With hybrid DFT (HSE06), we obtain for an interface-adjacent O vacancy for o-HfO2(100) on a-SiO2 (1.8 Å into orthorhombic HfO2 from interface 1, site bonded to 3 Hf) (remark: one site in one model; the defect moves or rebonds away from this site; this method missed its lab check) a defect charge transition energy (+2/0) above the valence band edge of orthorhombic HfO2 of 4.97 eV, a (+2/0) transition level below the conduction band minimum of orthorhombic HfO2 of 1.06 eV, a +2/0 CTL referenced to the VBM of amorphous SiO2 of 5.54 eV and an E_c − E(+2/0), amorphous SiO2 of 1.93 eV.